Simulation summary

r2SCAN+rVV10 run on NaHfVSe4 [Cm] finished: electron effective mass along c = 0.63 m₀, electron effective mass along [010] = 0.95 m₀, electron effective mass perpendicular to the bc plane = 47 m₀
r2SCAN+rVV10 run on ordered SnSe1.5S0.5 [R-3m, no. 166] finished: electron eff. mass (ab plane) = 0.32 m₀, electron effective mass along c = 0.51 m₀
r2SCAN+U+rVV10 run on rubidium calcium titanium chloride RbCaTiCl6 [C2/c, no. 15] finished: me* at 2° from the (100) plane normal = 16 m₀, electron effective mass along [010] = 42 m₀
DFT (r2SCAN) run on potassium sodium hafnium oxide KNaHfO3 [C2/c, no. 15] finished: electron effective mass along [010] = 0.46 m₀, electron m* at 19° relative to the a–b plane normal = 0.50 m₀, electron mass 19° off the a-axis = 0.54 m₀